(010) orthorhombic Mn₂Co₃Al surface in Cmmm, no. 65; RPBE (remark: on the MnCo side of (010), next to Co and Mn); RPBE activation energy for N₂ dissociation from the gas phase 0.60 eV; RPBE activation energy for N₂* dissociation 0.99 eV; N₂ dissociation TS energy (RPBE) 0.60 eV; RPBE energy of N₂ fragments coadsorbed on neighboring sites -1.69 eV
(10-11) WC-type VN surface; RPBE (remark: on the first side of (10−11), nearest to N and V); RPBE activation energy for N₂ dissociation from the gas phase 1.35 eV; RPBE activation energy for N₂* dissociation 2.17 eV; N₂ dissociation TS energy (RPBE) 1.35 eV; RPBE energy of N₂ fragments coadsorbed on neighboring sites -0.15 eV
(001) orthorhombic ScPdP surface in Pnma, no. 62; RPBE (remark: on (001), next to P, Pd and Sc); RPBE activation energy for N₂ dissociation from the gas phase 2.64 eV; RPBE activation energy for N₂* dissociation 2.89 eV; N₂ dissociation TS energy (RPBE) 2.636 eV; RPBE energy of N₂ fragments coadsorbed on neighboring sites 1.61 eV
(10-10) V₂AlC MAX phase surface in P6₃/mmc, no. 194; RPBE (remark: on (10−10), next to Al and V); RPBE activation energy for N₂ dissociation from the gas phase 0.42 eV; RPBE activation energy for N₂* dissociation 0.79 eV; N₂ dissociation TS energy (RPBE) 0.423 eV; RPBE energy of N₂ fragments coadsorbed on neighboring sites -1.64 eV
(211) cubic V₃Zn surface in Pm-3n, no. 223; RPBE (remark: on (211), with the saddle 1.85 eV below the gas); RPBE activation energy for N₂ dissociation from the gas phase 0.00 eV
(51-1) monoclinic Ni₈ZnSi₂ surface in C2/m, no. 12; RPBE (remark: on (51−1), next to Ni); RPBE activation energy for N₂ dissociation from the gas phase 1.94 eV; RPBE activation energy for N₂* dissociation 2.17 eV; N₂ dissociation TS energy (RPBE) 1.939 eV
(001) monoclinic Sr₂Cd₃Ga surface in Cm, no. 8; RPBE (remark: on the SrGa side of (001), next to Cd, Ga and Sr); RPBE activation energy for N₂ dissociation from the gas phase 2.64 eV; RPBE activation energy for N₂* dissociation 2.78 eV; N₂ dissociation TS energy (RPBE) 2.641 eV; RPBE energy of N₂ fragments coadsorbed on neighboring sites 2.17 eV
(010) orthorhombic U₂Tc surface in Cmmm, no. 65; RPBE (remark: on (010), nearest to Tc); RPBE activation energy for N₂ dissociation from the gas phase 0.14 eV
(001) tetragonal Ru₅ZnSi₄ surface in P4/mmm, no. 123; RPBE (remark: on the Ru side of (001), next to Ru); RPBE activation energy for N₂ dissociation from the gas phase 1.14 eV; RPBE activation energy for N₂* dissociation 1.97 eV; N₂ dissociation TS energy (RPBE) 1.144 eV; RPBE energy of N₂ fragments coadsorbed on neighboring sites 0.57 eV
FeCo5 in P-3m1, (01-12) surface; RPBE (remark: on (01−12), next to Co and Fe); RPBE activation energy for N₂ dissociation from the gas phase 1.60 eV; RPBE activation energy for N₂* dissociation 1.75 eV; N₂ dissociation TS energy (RPBE) 1.603 eV; RPBE energy of N₂ fragments coadsorbed on neighboring sites -0.44 eV
(100) orthorhombic ScCoAl surface in Amm2, no. 38; RPBE (remark: on the Sc side of (100), nearest to Sc); RPBE activation energy for N₂ dissociation from the gas phase 0.18 eV
(100) tetragonal Hf₄GaSi surface in P4/mcc, no. 124; RPBE (remark: on (100), with the saddle 2.30 eV below the gas); RPBE activation energy for N₂ dissociation from the gas phase 0.00 eV
Zr2InN in P63/mmc, (0001) surface; RPBE (remark: on the Zr side of (0001), nearest to Zr); RPBE activation energy for N₂ dissociation from the gas phase 0.01 eV
(210) orthorhombic MnFeGa surface in Pnma, no. 62; RPBE (remark: on (210), next to Fe, Ga and Mn); RPBE activation energy for N₂ dissociation from the gas phase 1.53 eV; N₂ dissociation TS energy (RPBE) 1.53 eV; RPBE energy of N₂ fragments coadsorbed on neighboring sites -0.02 eV
(0001) hexagonal Mn₄Sb₃Te surface in P-6m2, no. 187; RPBE (remark: on (0001), next to Mn); RPBE activation energy for N₂ dissociation from the gas phase 3.43 eV; N₂ dissociation TS energy (RPBE) 3.433 eV
(112) tetragonal CeThSi₄ surface in I-4m2, no. 119; RPBE (remark: on (112), next to Ce, Si and Th); RPBE activation energy for N₂ dissociation from the gas phase 1.14 eV
(100) orthorhombic FeCo₆Al₅ surface in Cmmm, no. 65; RPBE (remark: on (100), next to Al, Co and Fe); RPBE activation energy for N₂ dissociation from the gas phase 1.43 eV; N₂ dissociation TS energy (RPBE) 1.434 eV
(101) orthorhombic Ca₃Pt₂Cu surface in Pnma, no. 62; RPBE (remark: on (101), next to Ca, Cu and Pt); RPBE activation energy for N₂ dissociation from the gas phase 2.34 eV; N₂ dissociation TS energy (RPBE) 2.343 eV
(100) cubic Fe₁₃Ge₃ surface in Pm-3m, no. 221; RPBE (remark: on the Fe side of (100), next to Fe); RPBE activation energy for N₂ dissociation from the gas phase 1.02 eV; RPBE activation energy for N₂* dissociation 1.26 eV; N₂ dissociation TS energy (RPBE) 1.02 eV; RPBE energy of N₂ fragments coadsorbed on neighboring sites 0.23 eV
(0001) hexagonal Mn₃Sn surface; RPBE (remark: on the second side of (0001), next to Mn); RPBE activation energy for N₂ dissociation from the gas phase 1.56 eV; N₂ dissociation TS energy (RPBE) 1.556 eV; RPBE energy of N₂ fragments coadsorbed on neighboring sites -1.72 eV
TaNiGe in Pnma, (210) surface; RPBE (remark: on (210), next to Ni and Ta); RPBE activation energy for N₂ dissociation from the gas phase 1.65 eV
LaRhH in Cmcm, (010) surface; RPBE (remark: on (010), next to La and Rh); RPBE activation energy for N₂ dissociation from the gas phase 1.42 eV; RPBE energy of N₂ fragments coadsorbed on neighboring sites -0.68 eV; N₂ dissociation TS energy (RPBE) 1.42 eV
YMgCo2Ni2 in Imm2, (011) surface; RPBE (remark: on the second side of (011), next to Co and Y); RPBE activation energy for N₂ dissociation from the gas phase 0.04 eV
ZrCoGa2 in I4mm, (110) surface; RPBE (remark: on (110), next to Co, Ga and Zr); RPBE activation energy for N₂ dissociation from the gas phase 1.07 eV; RPBE activation energy for N₂* dissociation 1.59 eV; N₂ dissociation TS energy (RPBE) 1.07 eV; RPBE energy of N₂ fragments coadsorbed on neighboring sites -0.45 eV
(110) tetragonal MoSi₂ surface; RPBE (remark: on (110), next to Mo and Si); RPBE activation energy for N₂ dissociation from the gas phase 1.08 eV; RPBE energy of N₂ fragments coadsorbed on neighboring sites -0.71 eV
(11-23) rhombohedral Hf₃O surface in R-3c, no. 167; RPBE (remark: on (11−23), with the saddle 2.62 eV below the gas); RPBE activation energy for N₂ dissociation from the gas phase 0.00 eV
Ca3PbN in Pm-3m, (100) surface; RPBE (remark: on the Ca2N side of (100), next to Ca and N); RPBE activation energy for N₂ dissociation from the gas phase 1.96 eV; N₂ dissociation TS energy (RPBE) 1.959 eV
(001) monoclinic SrZnAl surface in C2/m, no. 12; RPBE (remark: on (001), next to Al, Sr and Zn); RPBE activation energy for N₂ dissociation from the gas phase 0.79 eV; RPBE activation energy for N₂* dissociation 0.92 eV; N₂ dissociation TS energy (RPBE) 0.79 eV
(221) orthorhombic W₅Pt₃ surface in Cmmm, no. 65; RPBE (remark: on (221), nearest to W); RPBE activation energy for N₂ dissociation from the gas phase 0.03 eV